Simulation summary

## RhPtGa4 (space group P4/mmm), Pb substituting for Ga, 1 in 16
PET-OMAD-S (machine-learned potential) results
substitution energy E_sub: 1.1 eV

## PdAl (space group P213), As incorporated on the Pd sublattice (As_{Pd}), 1-in-16 replacement
SevenNet-l3i5 (machine-learned potential) results
substitution energy E_sub: 2.1 eV